DFT results

Compound & Symmetry & Case & Theory & Result \\
\hline
TiWCu & P4/nmm & +3.6% biaxial strain in the (110) plane, other dimensions held & BEEF-vdW & near-Fermi-level density of states (DOS, window half-width ≈ 0.2 eV) 0.580 states/eV per atom; strain energy E_s 42.42 meV per atom; average in-plane stress (tensile positive) 11.61 GPa \\
Ti3S5Se & Cm & - & optB88-vdW & near-Fermi-level density of states (DOS, window half-width ≈ 0.2 eV) 0.158 states/eV per atom \\
FeNiP & P-62m & +5.4% [11-20]/[0001] shear strain & vdW-DF-C09 & near-Fermi-level density of states (DOS, window half-width ≈ 0.2 eV) 0.726 states/eV per atom; spin polarisation near the Fermi level -63.45 %; maximum atom-resolved spin moment 1.449 μ_B \\
InSbO2 & P6_3/mmc & - & HSE06 & near-Fermi-level density of states (DOS, window half-width ≈ 0.2 eV) 0.139 states/eV per atom \\
InTeS & Cmcm & - & PBEsol & near-Fermi-level density of states (DOS, window half-width ≈ 0.2 eV) 0.247 states/eV per atom \\
CuO (cupric oxide) & P4_2/mmc & - & r2SCAN+SOC & near-Fermi-level density of states (DOS, window half-width ≈ 0.2 eV) 0.536 states/eV per atom \\
V7Rh & Im-3m & - & r2SCAN+SOC & near-Fermi-level density of states (DOS, window half-width ≈ 0.2 eV) 1.203 states/eV per atom \\
ordered Mg0.5Zn0.5Lu & Fm-3m & - & LDA (VWN)+SOC & near-Fermi-level density of states (DOS, window half-width ≈ 0.2 eV) 0.934 states/eV per atom; Fermi velocity averaged over the Fermi surface 2.863 10⁵ m/s \\